HSE06 hybrid DFT gives Mg incorporated on the Ga sublattice (Mg_Ga) in zincblende GaSb (F-43m) (charge -1) a Mg–Sb distance to the 4 nearest Sb neighbors of 2.72 Å and a Mg–Sb bond-stretching force constant (4 nearest Sb neighbours) of 4.7 eV/Å².